Σ13 (510)[001] symmetric tilt grain boundary in bcc W / PBEsol + Landauer transport (remark: the same calculation in r2SCAN missed its lab check) / specific resistance 0.733 fΩ m² / average reflection probability R 41.3 % / area-normalised Landauer conductance, G/A 0.5630 ×10¹⁵ S/m²
asymmetric 48.9° grain boundary (1 -4 0)/(-10 -2 7) (Σ51) in fcc Rh / LAK + Landauer transport (remark: the same calculation in r2SCAN missed its lab check) / specific resistance 0.444 fΩ m² / average reflection probability R for electrons incident from the (1 -4 0) grain 51.5 % / average reflection probability R for electrons incident from the (-10 -2 7) grain 50.8 % / area-normalised Landauer conductance, G/A 1.154 ×10¹⁵ S/m²
fcc Ir(111)/Ir(111) interface with 15.6 × 10¹⁴ O atoms/cm² between the two sides, bottom layer first, close-packed rows kept parallel, leads in twinned orientation / PBEsol with spin–orbit coupling + Landauer transport (remark: the same calculation in r2SCAN missed its lab check on sharp joins of pure metals; an idealized interface; a lower structure may exist) / specific resistance 0.807 fΩ m² / average reflection probability R 59.4 % / area-normalised Landauer conductance, G/A 0.7357 ×10¹⁵ S/m²
the asymmetric 24.7° tilt grain boundary about [110], (-6 6 5)/(-7 7 1) in fcc Cu / r²SCAN + Landauer transport (remark: this method missed its lab check; a lower structure may exist; may depend on the cell's size) / specific resistance 0.224 fΩ m² / average reflection probability R for electrons incident from the (-6 6 5) grain 18.3 % / average reflection probability R for electrons incident from the (-7 7 1) grain 22.4 % / area-normalised Landauer conductance, G/A 0.9085 ×10¹⁵ S/m²
symmetric tilt grain boundary (114)[1-10] of C11b-type WSi2 / PBEsol + Landauer transport (remark: the same calculation in r2SCAN missed its lab check on pure metals' clean boundaries; sensitive to the cell, as the crystal has few channels) / specific resistance 6.12 fΩ m² / average reflection probability R 50.6 % / area-normalised Landauer conductance, G/A 0.08259 ×10¹⁵ S/m²
asymmetric 45.0° tilt grain boundary about [110], (-2 2 7)/(-5 5 3) in bcc Mo / r²SCAN + Landauer transport (remark: this method missed its lab check) / specific resistance 1.08 fΩ m² / average reflection probability R for electrons incident from the (-2 2 7) grain 56.9 % / average reflection probability R for electrons incident from the (-5 5 3) grain 56.4 % / area-normalised Landauer conductance, G/A 0.5267 ×10¹⁵ S/m²
RuAl (CsCl type) fault set up as an APB on (1 2 1) with shift vector 1/2[1 -1 1] and ending at a shift close to [0.59 -0.59 0.59] / PBEsol + Landauer transport (remark: the same calculation in r2SCAN missed its lab check on pure metals' clean boundaries; it slid to another displacement vector as it relaxed) / specific resistance 1.11 fΩ m² / average reflection probability R 60.2 % / area-normalised Landauer conductance, G/A 0.5432 ×10¹⁵ S/m²